Calculated properties

C on Si's site next to a vacancy of N in β-Si3N4 in P63/m (charge 0, spin 1/2, on the N site with 3 Si at a mean 1.73 Å, about Cs symmetry, nucleus: Si with 3 N at 1.75 to 1.77 Å, 3.28 Å from the atom with the most spin) was studied in DFT-HSE06, where its site spin magnetisation (Voronoi-cell integration) equals 0.011 electrons, its s-projected spin magnetization within the atom's PAW sphere equals 0.001 electrons, its local p-channel spin population (PAW-sphere projection) equals 0.003 electrons and its d contribution to the site's PAW-sphere spin magnetisation equals 0.001 electrons.
B_Si in alpha-quartz SiO2 (charge 0, spin 1/2, about C1 symmetry, nucleus: Si with 4 O at 1.61 Å, 4.14 Å from the atom with the most spin) was studied in r2SCAN on HSE06 geometries, where its site spin magnetisation (Voronoi-cell integration) equals 0.001 electrons.
The (Al_Si–Fe_i) defect complex in diamond cubic Si (charge 0, spin 3/2, about Cs symmetry, nucleus: Si with 3 Si at 2.35 to 2.36 Å, 1 Al at 2.49 Å and 1 Fe at 2.68 Å, 2.68 Å from the atom with the most spin) was studied in r2SCAN on HSE06 geometries, where its site spin magnetisation (Voronoi-cell integration) equals 0.047 electrons.
Within DFT-HSE06, Nb on Hf's site in monoclinic HfO2 in P21/c (charge -1, spin 1, about C1 symmetry, nucleus: Hf with 7 O at 2.04 to 2.27 Å, 3.41 Å from the atom with the most spin, mean of 2 alike) is found to have a site spin magnetisation (Voronoi-cell integration) of 0.008 electrons and a d contribution to the site's PAW-sphere spin magnetisation of 0.007 electrons.
The (Ti_Si–V_Si) defect complex in 4H-SiC (4H polytype, charge -3, spin 1/2, on the hexagonal site of Si and the quasi-cubic site of Si, about C1 symmetry, nucleus: Si with 4 C at 1.83 to 1.91 Å, 1.83 Å from the atom with the most spin, the higher in isotropic coupling's size of 2 such) was studied in DD-PBE0 on HSE06 geometries, where its site spin magnetisation (Voronoi-cell integration) equals 0.009 electrons.
Within r2SCAN on HSE06 geometries, C_O in sapphire (Al2O3) (charge +3, spin 1/2, about C1 symmetry, nucleus: Al with 5 O at 1.76 to 2.07 Å and 1 C at 2.16 Å, 2.16 Å from the atom with the most spin) is found to have a site spin magnetisation (Voronoi-cell integration) of 0.036 electrons.
Within r2SCAN on HSE06 geometries, As_O in monoclinic ZrO2 (charge +2, spin 1/2, on the O site with 3 Zr at a mean 2.09 Å, about C1 symmetry, nucleus: Zr with 6 O at 2.05 to 2.21 Å and 1 As at 2.58 Å, 2.58 Å from the atom with the most spin) (remark: this charge is never the stable one) is found to have a site spin magnetisation (Voronoi-cell integration) of 0.058 electrons.
Ir on Ga's site in InGaZnO4 in P2/m (Ga and Zn ordered in rows, charge +1, spin 1/2, about Cs symmetry, nucleus: Ir with 5 O at 1.89 to 2.06 Å, part of the defect and with the most spin) was studied in PBEsol on HSE06 geometries, where its site spin magnetisation (Voronoi-cell integration) equals 0.581 electrons.
Within DD-PBE0 on HSE06 geometries, a vacancy of P in zinc-blende InP in F-43m (charge +2, spin 1/2, about C3v symmetry, nucleus: In with 4 P at 2.55 to 2.59 Å, 3.98 Å from the atom with the most spin, mean of 6 alike) (remark: this charge is never the stable one) is found to have a site spin magnetisation (Voronoi-cell integration) of 0.005 electrons.
Within r2SCAN on HSE06 geometries, V_N in sinoite (Si2N2O) (charge 0, spin 1/2, about C1 symmetry, nucleus: Si with 1 O at 1.65 Å and 2 N at 1.77 Å, 2.77 Å from the atom with the most spin) (remark: a lower, rearranged state exists; the state is in doubt) is found to have a site spin magnetisation (Voronoi-cell integration) of 0.112 electrons.
Within PBEsol on HSE06 geometries, Mg_Sn in cassiterite (SnO2) (charge -1, spin 1/2, about Cs symmetry, nucleus: Sn with 6 O at 2.01 to 2.08 Å, 4.66 Å from the atom with the most spin) is found to have a site spin magnetisation (Voronoi-cell integration) of -0.001 electrons.
V_Zr in zircon (ZrSiO4) (charge +1, spin 1/2, about C1 symmetry, nucleus: Zr with 8 O at 2.00 to 2.38 Å, 2.38 Å from the atom with the most spin) was studied in PBEsol on HSE06 geometries (remark: the state is in doubt), where its site spin magnetisation (Voronoi-cell integration) equals -0.009 electrons.
P_O in monoclinic Ga2O3 (charge +2, spin 1/2, on the O site with 3 Ga at a mean 1.91 Å, about C1 symmetry, nucleus: P with 1 O at 1.64 Å and 2 Ga at 2.24 to 2.38 Å, part of the defect and with the most spin) was studied in DFT-HSE06 (remark: this charge is never the stable one), where its site spin magnetisation (Voronoi-cell integration) equals 0.590 electrons, its s-projected spin magnetization within the atom's PAW sphere equals 0.015 electrons, its local p-channel spin population (PAW-sphere projection) equals 0.348 electrons and its d contribution to the site's PAW-sphere spin magnetisation equals 0.008 electrons.
Within PBEsol on HSE06 geometries, a vacancy of Hf in HfSiO4 in I41/amd (charge -1, spin 1/2, about C1 symmetry, nucleus: Hf with 8 O at 1.97 to 2.36 Å, 2.36 Å from the atom with the most spin) (remark: this charge is never the stable one) is found to have a site spin magnetisation (Voronoi-cell integration) of -0.007 electrons.
Within r2SCAN on HSE06 geometries, C_Al in wurtzite AlN in P6_3mc, No. 186 (charge -2, spin 1/2, about Cs symmetry, nucleus: C with 2 N at 1.53 Å and 2 Al at 2.13 Å, part of the defect and with the most spin) (remark: this charge is never the stable one) is found to have a site spin magnetisation (Voronoi-cell integration) of 0.695 electrons.
Within r2SCAN on HSE06 geometries, Ti on In's site next to interstitial O in bixbyite In2O3 in Ia-3 (charge 0, spin 1/2, on the In site with 6 O at a mean 2.19 Å, about C1 symmetry, nucleus: In with 6 O at 2.12 to 2.27 Å, 2.64 Å from the atom with the most spin) (remark: this charge is never the stable one) is found to have a site spin magnetisation (Voronoi-cell integration) of 0.001 electrons.